{"compound": "thermal ALD of Ni2Al3 on Al-terminated Ni2Al3(10-11) from Ni(PF3)4, then Al(N(CH3)2)3, then H2", "system": "doses: 10 Pa for 2 s then 100 Pa for 10 s then 100 Pa for 10 s, with 5 s purges", "method": "a mean-field microkinetic model on optB88-vdW//rev-vdW-DF2 (worse than guessing on published processes)", "remark": "this model missed its lab check; no growth of Ni2Al3, with solid C favoured; that may be false, as this functional puts deposition too far uphill", "net Al growth per cycle (200 °C) [atoms/nm²]": 0.00, "net Ni growth per cycle (200 °C) [atoms/nm²]": 0.00, "net Al growth per cycle (300 °C) [atoms/nm²]": 0.00, "net Ni growth per cycle (300 °C) [atoms/nm²]": 0.00}
{"compound": "thermal ALD of RuAl on Al/Ru-terminated RuAl(110) from Ru(chd)(CO)3, then Al(CH3)3", "system": "doses: 10 Pa for 2 s then 100 Pa for 10 s, with 5 s purges, chd: 1,3-cyclohexadiene", "method": "a mean-field microkinetic model on rev-vdW-DF2 (worse than guessing on published processes)", "remark": "this model missed its lab check; growth from the precursor alone may be false; the model has no sink for the precursor's carbon, so any that stays limits growth; no growth of RuAl, with solid C favoured; that may be false, as this functional puts deposition too far uphill; the precursor alone deposits more if its residues can form a compound", "net Al growth per cycle (300 °C) [atoms/nm²]": 0.00, "net Ru growth per cycle (300 °C) [atoms/nm²]": 0.00}
{"compound": "thermal ALD of NiAl on Al-terminated NiAl(100) from NiCp(NO), then AlCl3, then H2", "system": "doses: 10 Pa for 2 s then 100 Pa for 10 s then 100 Pa for 10 s, with 5 s purges", "method": "a mean-field microkinetic model on r²SCAN+rVV10//rev-vdW-DF2 (worse than guessing on published processes)", "remark": "this model missed its lab check; growth from the precursor alone may be false; the precursor already loosens a ligand as it lands; the model has no sink for the precursor's carbon, so any that stays limits growth; saturation is unsure, as dense layers rebuild the surface; no growth of NiAl, with solid Al2O3 favoured; that may be false, as this functional puts deposition too far uphill", "net Al growth per cycle (200 °C) [atoms/nm²]": 0.0079, "net Ni growth per cycle (200 °C) [atoms/nm²]": 0.0074, "net Al growth per cycle (300 °C) [atoms/nm²]": 0.031, "net Ni growth per cycle (300 °C) [atoms/nm²]": 0.030}